DFT results

Task: estimate the DSH result for V substituting for Ge in ZrGeO4 [I41/a] (1 in 8).
Answer: calculated energy gap between occupied and unoccupied states 5.146 eV, M_tot per cell 1 Bohr magnetons and largest local spin magnetic moment μ_spin 0.845 Bohr magnetons

Q: What does DD-PBE0 give for an Al_W center (site 2 of 2) in monoclinic tungstia [P21/c, #14] (on 1 of 8 sublattice sites)?
A: The calculated energy gap between occupied and unoccupied states is 1.748 eV, the M_tot per cell is 3 Bohr magnetons and the largest local spin magnetic moment μ_spin is 0.843 Bohr magnetons.

Task: estimate the GGA-PBEsol result for a Nb_Ga center in TlSe-type In0.5Ga0.5Te (on 1 of 8 sublattice sites) (remark: doubtful: the moment doesn't fit the electron count, so bands are partly filled on this k-mesh).
Answer: calculated energy gap between occupied and unoccupied states 0.000 eV

Task: estimate the HSE result for an I_Se center (site 5 of 5) in triclinic Hg6SSe5 [P1, #1] (on 1 of 10 sublattice sites).
Answer: calculated energy gap between occupied and unoccupied states 0.000 eV

Q: What does HISS give for a neutral vanadium interstitial in rhombohedral GaCrV2O6 [R3, #146] (40-atom supercell)?
A: The calculated energy gap between occupied and unoccupied states is 1.431 eV, the M_tot per cell is 9 Bohr magnetons and the largest local spin magnetic moment μ_spin is 2.536 Bohr magnetons.

Q: What does HSE12s give for a Cu_Zn center (next to 4 S) in tetragonal ordered Cd0.5Zn0.5S0.5Se0.5 [P-4m2, #115] (on 1 of 8 sublattice sites)?
A: The calculated energy gap between occupied and unoccupied states is 1.298 eV, the M_tot per cell is 1 Bohr magnetons and the largest local spin magnetic moment μ_spin is 0.679 Bohr magnetons.

Task: estimate the vdW-DF-cx result for a neutral V_Te center in tetragonal ordered CuGa0.5Al0.5Te2 [I-42m, #121] (32-atom supercell).
Answer: calculated energy gap between occupied and unoccupied states 0.190 eV

Task: estimate the HSE result for a Bi_Rh center in rhombohedral RhMgF6 [R-3, #148] (on 1 of 4 sublattice sites) (remark: doubtful).
Answer: calculated energy gap between occupied and unoccupied states 1.429 eV and M_tot per cell 2 Bohr magnetons

Task: estimate the r2SCAN+D3(BJ) result for a Ni_W center in 2H-tungsten(IV) selenide (on 1 of 18 sublattice sites).
Answer: calculated energy gap between occupied and unoccupied states 0.000 eV

Task: estimate the HSE result for Cl substituting for Si in diamond cubic Si [Fd-3m] (1 in 32).
Answer: calculated energy gap between occupied and unoccupied states 0.000 eV, M_tot per cell 1 Bohr magnetons and largest local spin magnetic moment μ_spin 0.090 Bohr magnetons

Task: estimate the HSE result for Br substituting for Se (site 2 of 4) in Cd3Zn5Se4Te4 [R3m] (25% Br) (remark: doubtful: the moment doesn't fit the electron count, so bands are partly filled on this k-mesh).
Answer: calculated energy gap between occupied and unoccupied states 0.000 eV, M_tot per cell 0.555 Bohr magnetons and largest local spin magnetic moment μ_spin 0.159 Bohr magnetons

Task: estimate the rVV10 result for a Sc_Mo center (site 2 of 3) in hexagonal molybdenum(IV) telluride [P-6m2, #187] (on 1 of 12 sublattice sites) (remark: doubtful: the moment doesn't fit the electron count, so bands are partly filled on this k-mesh).
Answer: calculated energy gap between occupied and unoccupied states 0.000 eV

Task: estimate the DFT-LDA result for Ge substituting for Bi in BiAlO3 [P4mm] (1 in 8).
Answer: calculated energy gap between occupied and unoccupied states 0.000 eV

Q: What does DD-RSH-CAM give for P substituting for Se in Rb2Cd2OSe2 [C2/m] (1 in 8)?
A: The calculated energy gap between occupied and unoccupied states is 1.530 eV, the M_tot per cell is 1 Bohr magnetons and the largest local spin magnetic moment μ_spin is 0.469 Bohr magnetons.

Task: estimate the HSE result for a F_O center in tetragonal AuO [I41/a, #88] (on 1 of 16 sublattice sites) (remark: doubtful: a missing or small moment may come from starting with too little spin, or none).
Answer: calculated energy gap between occupied and unoccupied states 0.000 eV

Q: What does r2SCAN+rVV10 give for a Pt_W center (next to 6 Se) in trigonal ordered W0.75Mo0.25Se0.75Te1.25 [P3m1, #156] (on 1 of 9 sublattice sites) (remark: doubtful: the moment doesn't fit the electron count, so bands are partly filled on this k-mesh)?
A: The calculated energy gap between occupied and unoccupied states is 0.000 eV.

Q: What does HSE give for a Pt_Ag center in orthorhombic BiAgCa [Cmc21, #36] (on 1 of 8 sublattice sites)?
A: The calculated energy gap between occupied and unoccupied states is 0.000 eV.

Q: What does SG4 give for a K_Ba center in orthorhombic Zn2BaSb2 [Pnma, #62] (dopant: K, 12.5%)?
A: The calculated energy gap between occupied and unoccupied states is 0.000 eV.

Q: What does LAK give for N substituting for O in KRhO2 [R-3m] (25% N)?
A: The calculated energy gap between occupied and unoccupied states is 0.382 eV.

Task: estimate the GGA-PBEsol result for rhombohedral Ga2In5As7 [R3m, #160].
Answer: calculated energy gap between occupied and unoccupied states 0.000 eV

Task: estimate the GGA-PBEsol result for a Cl_O center (site 3 of 4) in shortite Ca2Na2C3O9 (dopant: Cl, 11.1%).
Answer: calculated energy gap between occupied and unoccupied states 1.246 eV

Task: estimate the LAK result for a P_S center (next to 3 Sn) in monoclinic SnHfS2Se2 [C2/m, #12] (on 1 of 8 sublattice sites).
Answer: calculated energy gap between occupied and unoccupied states 0.000 eV

Q: What does HSE give for a neutral In_Sb center (site 2 of 4) in monoclinic ordered InAs0.2Sb0.8 [Cm, #8] (30-atom supercell)?
A: The calculated energy gap between occupied and unoccupied states is 0.000 eV.

Task: estimate the rMS-RPBEl result for an Al_Sn center (site 2 of 3) in monoclinic Sn3Ge4Se2Te5 [Cm, #8] (on 1 of 9 sublattice sites).
Answer: calculated energy gap between occupied and unoccupied states 0.000 eV